Computed values

* Hf2ZrSnSe8 in P2/m, No. 10: PBE+D3(BJ) mean distance from the Se site to its 3 nearest neighbours 2.692 Å
* W2MoReSe8 in Pm: PBE+D3(BJ) mean distance from the Se site to its 3 nearest neighbours 2.557 Å
* TaNSe in P2_1/c, No. 14: DFT-LDA mean distance from the Se site to its 3 nearest neighbours 2.657 Å
* HfZrGe2Se8 in P2, No. 3: DFT (PBE) mean distance from the Se site to its 3 nearest neighbours 2.800 Å
* AgSe in C2/c, No. 15: DFT (PBEsol) mean distance from the Se site to its 3 nearest neighbours 2.567 Å
* MoV3Se8 in C2/m, No. 12: r2SCAN meta-GGA mean distance from the Se site to its 3 nearest neighbours 2.520 Å